{"formula": "SnGePb4", "sg": "#156", "xc": "PET-OMAD-S (machine-learned potential)", "elastic constant C44 [GPa]": 10.54, "Poisson's ratio (Hill average)": 0.355, "longitudinal speed of sound in a polycrystal [km/s]": 2.507, "transverse speed of sound in a polycrystal [km/s]": 1.188, "elastic Debye temperature [K]": 119.6}
{"formula": "Rb2AlH5", "sg": "#123", "xc": "PET-OMAD-S (machine-learned potential)", "elastic constant C44 [GPa]": 19.97, "Poisson's ratio (Hill average)": 0.163, "longitudinal speed of sound in a polycrystal [km/s]": 3.985, "transverse speed of sound in a polycrystal [km/s]": 2.530, "elastic Debye temperature [K]": 323.2}
{"formula": "Mg3Al2Se6", "sg": "#146", "xc": "PET-OMat-S (machine-learned potential)", "elastic constant C44 [GPa]": 15.65, "Poisson's ratio (Hill average)": 0.285, "longitudinal speed of sound in a polycrystal [km/s]": 4.174, "transverse speed of sound in a polycrystal [km/s]": 2.290, "elastic Debye temperature [K]": 253.1}
{"formula": "Ga2BAs3", "sg": "#156", "xc": "PET-OMAD-S (machine-learned potential)", "elastic constant C44 [GPa]": 41.42, "Poisson's ratio (Hill average)": 0.259, "Vickers hardness (empirical estimate) [GPa]": 6.950, "longitudinal speed of sound in a polycrystal [km/s]": 5.160, "transverse speed of sound in a polycrystal [km/s]": 2.945, "elastic Debye temperature [K]": 361.6}
{"formula": "CaTaNO2", "sg": "#99", "xc": "SevenNet-0+D3(BJ) (machine-learned potential)", "remark": "doubtful: it relaxed to a cell whose proportions differ from the given one's by over 8%", "elastic constant C44 [GPa]": 39.83, "Poisson's ratio (Hill average)": 0.329, "longitudinal speed of sound in a polycrystal [km/s]": 5.784, "transverse speed of sound in a polycrystal [km/s]": 2.919, "elastic Debye temperature [K]": 414.2}
{"formula": "BaNiZnAl2", "sg": "#107", "xc": "PET-OMat-S (machine-learned potential)", "elastic constant C44 [GPa]": 33.60, "Poisson's ratio (Hill average)": 0.314, "longitudinal speed of sound in a polycrystal [km/s]": 3.830, "transverse speed of sound in a polycrystal [km/s]": 1.996, "elastic Debye temperature [K]": 240.3}
{"formula": "CaScSe2", "sg": "P4/mmm", "xc": "PET-OMAD-S (machine-learned potential)", "elastic constant C44 [GPa]": 29.13, "Poisson's ratio (Hill average)": 0.253, "longitudinal speed of sound in a polycrystal [km/s]": 5.204, "transverse speed of sound in a polycrystal [km/s]": 2.992, "elastic Debye temperature [K]": 353.4}
{"formula": "Mg2TiRh4In", "sg": "#123", "xc": "DFT (PBEsol)", "elastic constant C44 [GPa]": 91.72, "Poisson's ratio (Hill average)": 0.289, "longitudinal speed of sound in a polycrystal [km/s]": 5.627, "transverse speed of sound in a polycrystal [km/s]": 3.063, "elastic Debye temperature [K]": 414.1}